tantalum tungsten nitride TaWN2 (space group P3m1, #156), (11-20) surface, slab thickness = 4.5 Å by GGA-PBEsol => work function Φ 3.53 eV
zinc-blende TaC, (110) surface, slab thickness = 10.2 Å by LDA => work function Φ 4.33 eV; vs experiment: TaC (Fm-3m): work function = 3.7 eV (vacuum work function)